Crystal  Symmetry  Method  Result
S12Sm6U  R-3  r2SCAN+rVV10 shifted to the HSE06 gap  refractive index at 589 nm (across c) 2.80; refractive index at 589 nm (along c) 2.73
Tl2MoO4  C2  r2SCAN shifted to the HSE06 gap  refractive index at 589 nm (at 17° from c) 2.19; refractive index at 589 nm (along b) 2.19; refractive index at 589 nm (at 19° from a) 2.26
F6Na2PbSn  R3  r2SCAN shifted to the HSE06 gap + spin-orbit coupling  refractive index at 589 nm (across c) 1.72; refractive index at 589 nm (along c) 1.71
Cl6ErIn2Li  P21/c  r2SCAN+rVV10 shifted to the HSE06 gap  refractive index at 589 nm (along b) 2.04; refractive index at 589 nm (perpendicular to the bc plane) 2.05; refractive index at 589 nm (along c) 2.05
As3ClHg2  C2/c  r2SCAN+rVV10 shifted to the HSE06 gap  refractive index at 589 nm (at 41° from a) 3.98; refractive index at 589 nm (along b) 4.10; refractive index at 589 nm (at 31° from c) 4.82
BaIn2ThTe4  P2/m  r2SCAN+rVV10 shifted to the HSE06 gap  refractive index at 589 nm (at 48° from a) 3.69; refractive index at 589 nm (at 29° from c) 3.86; refractive index at 589 nm (along b) 3.84
Fe11O24Ti5  P1  r2SCAN+U shifted to the HSE06 gap  refractive index at 589 nm (at 48° from b) 1.90; refractive index at 589 nm (at 55° from c) 2.27; refractive index at 589 nm (at 38° from c) 2.46
AgF8H2Tc  P-1  r2SCAN+rVV10 shifted to the HSE06 gap  refractive index at 589 nm (at 22° from c) 1.75; refractive index at 589 nm (at 37° from a) 2.28; refractive index at 589 nm (at 17° from b) 2.62